Calculated properties

Compound	Symmetry	Case	Method	Remark	Result
spinel MgIn2Se4	-	neutral vacancy on the In sublattice, 28-atom simulation cell	HSE	-	theoretical widest gap near the Fermi level 1.410 eV; theoretical gap between filled and empty levels 0.000 eV
Y2PdSe	R-3m	Cl replacing Se, site fraction 1/7	GGA-PBEsol	doubtful: this method may have relaxed the cell to another structure than the given one	density of states within about 0.4 eV of the Fermi level 0.630 states/eV per atom
ordered Hf0.75Ti0.25Se2	P2/m	-	r2SCAN+D3(BJ)-ATM	-	density of states within about 0.4 eV of the Fermi level 0.104 states/eV per atom
TiPtCu4	F-43m	Sc substituting for Ti, 1 in 4	rev-vdW-DF2	doubtful: it includes the strain energy of another functional's geometry	substitution energy -0.8 eV
Fe2CoPtB2	Fmm2	neutral vacancy on the B sublattice, 36-atom simulation cell	HSEsol	-	density of states within about 0.4 eV of the Fermi level 0.279 states/eV per atom; spin polarisation near the Fermi level -38.61 %; net spin moment of the cell 43.65 μB; largest spin moment on one atom 3.062 μB
Ag4Zn	C2/m	Cd replacing Ag, site fraction 1/24	r²SCAN	-	lattice constant a 9.121 Å; lattice constant b 4.065 Å; lattice constant c 6.447 Å; mean distance from the doped site to its 12 nearest neighbours 2.898 Å; change in volume per atom 0.618 %
Y5ScRh3Pd3	Imm2	-	GGA-PBEsol	-	density of states within about 0.4 eV of the Fermi level 0.546 states/eV per atom; shear modulus (Hill average) 36.99 GPa; Young's modulus (Hill average) 100.1 GPa; highest zone-centre vibration of the computed cell 217.5 cm⁻¹; energy of mixing from Sc2RhPd and Y2RhPd in the Fm-3m structure 13.35 meV/atom; Poisson's ratio (Hill average) 0.352
Y2CoAl	P4/mmm	(110) slab, 7.2 Å thick film	r²SCAN	-	surface energy 1.4 J/m²
La3YO6	P-6m2	neutral vacancy on the La sublattice (site 2 of 3), 30-atom supercell, referenced to the pure elements	r²SCAN	-	formation energy 10.6 eV
Cr2Pd2C	R-3m	-	r²SCAN	doubtful: a missing or small moment may come from starting with too little spin, or none	formation energy 0.0 eV per atom
CdInSbSe	-	(11-20) film, slab thickness of about 9 Å, indexed in the ordered cell, Sb atoms nearest the surface replaced with P	GGA-PBEsol	-	ionization energy 5.4 eV
TaNiRh	C2	-	LDA	doubtful: it includes the strain energy of another functional's geometry	energy of mixing from TaRh2 and TaNi2 in the Immm structure -27.66 meV/atom